Calculated properties

vanadium disilicide [P6₂22], C40 phase, under uniaxial tensile stress along [101̄0] by r2SCAN meta-GGA → transverse strain along [1̄21̄0] at 15% tensile strain -1.9 %, transverse strain along [1̄21̄0] at 17.5% tensile strain -2.1 %, transverse strain along [1̄21̄0] at 20% tensile strain -2.0 %
tetragonal SrTiO3 [I4/mcm], Mo on Ti's site, charge 0, spin 1, about C4h symmetry, nucleus: Ti with 6 O at 1.93 to 2.00 Å, 3.93 Å from the atom with the most spin, mean of 4 alike by PBEsol on HSE06 geometries (remark: hardly checked against measurements for such a metal; some of the distortion may be the host's own; the orbital term is left out, and may be large) → ⁴⁷Ti anisotropic hyperfine coupling b (A∥ = a + 2b) 0.44 MHz
amorphous InGaZnO_x (In/Ga/Zn molar ratio 5/1/6), O atom (bonded to 2 In and 1 Zn at 1.94 to 2.22 Å), undefected host, quenched structure no. 7 by r2SCAN meta-GGA (remark: such values missed their lab check; a learned potential made the glass; the sign means little, as η is near 1) → ¹⁷O C_Q 2.52 MHz, quadrupolar asymmetry parameter ηQ 0.96
the aqueous cleavage of the Si-Si bond of Si(SiH3)2F-SiH3 (a cluster model of silicon) by NH2O⁻, 3 further explicit waters, etchant at 1 mol/L, associative path by LC-ωPBE-D3(BJ)/SMD//B3LYP-D4 (remark: this method missed its lab check; no saddle was found, so a constrained structure stands in for it) → Gibbs free energy change at 25 °C from the separated reactants to transition state 1 (Si-O bond-forming step) 30.7 kJ mol⁻¹
amorphous-phase HfSiO₄, reaction Si-O + H2S → Si-SH + H-O of one molecule with one Si-O bond, for cleavage of an individual 1.63 Å Si–O bond chosen for a low-lying transition state, target Si bearing 4 O, departing O shared by 1 Si and 1 Hf, bridging angle 121° by rev-vdW-DF2 on r²SCAN+rVV10 geometries (remark: not checked against measurements; a learned potential made the glass; other bonds change too; the search is unsure in glasses with a metal) → energy of the pre-reaction complex relative to the gas-phase molecule and the bare glass -0.47 eV
*CHC(C)NH → *CHC(C)N + *H on the Co/Si-terminated CoSi₂(110) facet by rev-vdW-DF2 (remark: this method missed its lab check) → activation energy (Ea) relative to the adsorbed reactant state 0.99 eV
N_O defect near the interface between amorphous SiO₂ and the amorphous InGaZnO₄ beneath it, 5.5 Å into the amorphous SiO2 from interface 1, at a site bonded to 2 Si, Fermi level at the VBM of amorphous InGaZnO4, against N2 molecules and O2 molecules by r2SCAN meta-GGA (remark: one site in one model; not converged with the cell's size; not checked against measurements) → defect formation energy E_f for q = +2 4.53 eV
aqueous cleavage of the Si-O bond of Si-OH at a corner of the cage Si4O6, whose other corners bear H (a cluster model of SiO2) by water (helped by H3PO4), 3 extra explicit H2O, [etchant] = 1 M, associative pathway by r²SCAN-D4/SMD//B3LYP-D4 (remark: this method missed its lab check; a structure keeps a stray imaginary mode) → ΔG(IM2) relative to isolated reactants (adduct, T = 25 °C) 48.2 kJ mol⁻¹
the reaction SiHCl3* → SiHCl2* + Cl* on Ru/Si-terminated CsCl-type RuSi(110) precovered with 16.5 Ru per nm², 0.97 nm² cell by rev-vdW-DF2 (remark: this method missed its lab check on clean surfaces' barriers; the program warned about an electronic state; the saddle is mainly another motion than the bond's breaking; further bonds break past the saddle) → apparent activation energy relative to the gas-phase reactant -0.61 eV
formation of Ru(CO)₄* and CO* from Ru(CO)₅* on the (0001) facet of Ru already carrying 7.5 CO* per nm², supercell area of 1.59 nm² by rev-vdW-DF2 (remark: this method missed its lab check on clean surfaces' barriers; a ligand is bound by another atom than usual; an adsorbed state may be short-lived; the saddle has no imaginary mode on a rigid slab) → activation energy (Ea) relative to the adsorbed reactant state 0.31 eV
the aqueous cleavage of the Si-N bond of Si(CH3)2(NH2)-NHSiH3 (a cluster model of SiCN) by HF with HCl, 3 further explicit waters, etchant at 1 mol/L, its parts already together, associative path by LC-ωPBE-D3(BJ)/SMD//B3LYP-D4 (remark: this method missed its lab check; the change with temperature is unreliable; ωB97M-V's Si-N barriers are far below those from measured etch rates) → log10(k_Eyring/s⁻¹) per bond at 80 °C with 1 mol/L pre-associated etchant 7.2
a free-standing (112) film of 8 cation layers cut from tetragonal (P42/nmc) Hf0.5Zr0.5O2, indexed on a 3.6 × 3.6 × 5.2 Å cell, Hf and Zr in alternate planes, with 3 HCl taken up on each face per 37 Å² cell by r²SCAN+rVV10 (remark: not checked against measurements; it may have no barrier to the lower form; sensitive to the arrangement of H; only metastable) → abs(E_vac(top face) − E_vac(bottom face)) 0.15 eV